Calculated properties

At the r²SCAN+rVV10 level, cubic As1 Cs1 Rb1 Te3 Tl1 (P2₁3) shows an average volume per atom of 40.9 Å^3/atom.